DFT results

crystal	system	method	remark	m*_opt (holes) [m₀]	bare plasma energy [eV]
bulk CdTe (F-43m) in which 6.25% of the cadmium sites are occupied by copper (impurity density 9.0×10²⁰ cm⁻³)	neutral dopants in a periodic supercell, lattice constants fixed at the undoped r2SCAN+rVV10 values, without SOC	DFT-r2SCAN	the same calculation in HSE06 missed its lab check; the mass is rough, as the band is strongly mixed	0.675	1.36
Si (Fd-3m) with In on 0.781% of the Si sites (3.9×10²⁰ cm⁻³)	periodic array of neutral dopants, at the undoped r2SCAN lattice, no spin-orbit coupling	TASK on r²SCAN geometries	the same calculation in HSE06 missed its lab check	0.348	1.24